First-principles data

PBEsol gives a (001)-oriented surface of Ca₂RuSi₂ (C2/m) (8.8 Å film) a WF of 3.1 eV.
r2SCAN+rVV10 gives the (110) surface of Hf3Mn2Pd (P4/mmm) (6.7 Å film) a WF of 4.2 eV.
HISS predicts that a (010)-oriented surface of Zr₃C₂O (C2/m) (14.7 Å film) has a WF of 2.4 eV.
r2SCAN+rVV10 predicts that a (0001)-oriented surface of V₃Ru₂Fe₂ (R-3m) (11.8 Å film) (remark: doubtful) has a WF of 4.3 eV.